Relaxed structures from a DFT study of the gas-phase ligand exchange YCp3 + AlH3 → YHCp2 + AlH2Cp

They can include metastable forms and fragments. Learned potentials proposed many of the starting structures.

A free molecule (10 C, 11 H and 1 Y atoms, singlet), relaxed in ωB97X-D3(BJ):
22
pbc="F F F"
Y 0.266 0.154 0.621
C -2.216 0.765 1.147
H -2.433 1.772 1.509
C -2.196 0.349 -0.21
H -2.405 0.976 -1.079
C -1.887 -1.035 -0.238
H -1.812 -1.656 -1.132
C -1.713 -1.47 1.101
H -1.486 -2.49 1.42
C -1.921 -0.358 1.959
H -1.857 -0.363 3.046
C 1.594 -0.857 -1.381
H 1.372 -1.878 -1.697
C 2.575 -0.468 -0.43
H 3.229 -1.137 0.132
C 2.566 0.945 -0.339
H 3.202 1.546 0.311
C 1.575 1.432 -1.233
H 1.337 2.483 -1.415
C 0.98 0.32 -1.881
H 0.194 0.361 -2.636
H 1.034 0.609 2.425

An intermediate (1 Al, 15 C, 18 H and 1 Y atoms, singlet), relaxed in ωB97X-D3(BJ):
35
pbc="F F F"
Y -0.018 -0.112 -0.521
C -1.905 -1.927 -0.322
H -2.779 -1.71 0.293
C -0.715 -2.557 0.112
H -0.491 -2.897 1.124
C 0.154 -2.665 -1.006
H 1.149 -3.113 -0.998
C -0.503 -2.108 -2.127
H -0.109 -2.055 -3.142
C -1.77 -1.632 -1.704
H -2.526 -1.167 -2.34
C -1.552 0.985 1.323
H -2.4 0.936 0.63
C -1.212 0.004 2.262
H -1.714 -0.95 2.421
C -0.102 0.493 3.034
H 0.094 0.158 4.061
C 0.177 1.834 2.566
H 0.958 2.485 2.961
C -0.69 2.123 1.527
H -0.72 3.052 0.956
C 0.019 2.163 -1.796
H -0.802 2.862 -1.625
C 1.245 2.124 -1.086
H 1.532 2.767 -0.255
C 2.036 1.087 -1.637
H 3.038 0.807 -1.309
C 1.304 0.487 -2.69
H 1.651 -0.329 -3.324
C 0.054 1.149 -2.789
H -0.731 0.933 -3.514
Al 1.576 -0.642 2.395
H 1.597 -0.511 0.756
H 2.875 0.083 2.962
H 1.279 -2.156 2.805

The reactants' complex (1 Al, 15 C, 18 H and 1 Y atoms, singlet), relaxed in ωB97X-D3(BJ):
35
pbc="F F F"
Y 0.115 -0.316 -0.529
C 1.907 -2.256 -0.637
H 1.846 -3.071 0.087
C 1.268 -2.216 -1.905
H 0.621 -2.991 -2.318
C 1.634 -1.008 -2.541
H 1.322 -0.681 -3.533
C 2.501 -0.298 -1.666
H 2.978 0.661 -1.875
C 2.687 -1.084 -0.506
H 3.316 -0.828 0.345
C 1.424 1.101 1.32
H 2.441 1.425 1.098
C 1.056 -0.109 1.964
H 1.739 -0.878 2.322
C -0.343 -0.116 2.125
H -0.935 -0.888 2.617
C -0.849 1.118 1.615
H -1.901 1.373 1.493
C 0.255 1.848 1.08
H 0.201 2.842 0.634
C -1.5 -0.915 -2.567
H -1.091 -1.481 -3.403
C -2.093 -1.461 -1.406
H -2.248 -2.523 -1.203
C -2.515 -0.383 -0.581
H -3.041 -0.477 0.369
C -2.153 0.823 -1.223
H -2.349 1.832 -0.859
C -1.507 0.493 -2.445
H -1.133 1.203 -3.185
Al -0.884 2.22 3.667
H -2.041 1.344 4.345
H 0.611 2.042 4.186
H -1.339 3.654 3.117
